Computed values

formula & space group & system & method & remark & result \\
\hline
MgPd5Ga & P4/mmm & neutral Pd-on-Mg antisite, 28-atom cell, from the pure elements & mBEEF & doubtful: it includes the strain energy of another functional's geometry & formation enthalpy 1.92 eV \\
(11-20) Sc2SbS surface & R-3m & 9.5 Å slab & r2SCAN+rVV10+SOC & - & density of states within about 0.2 eV of the Fermi energy 0.460 states/eV per atom \\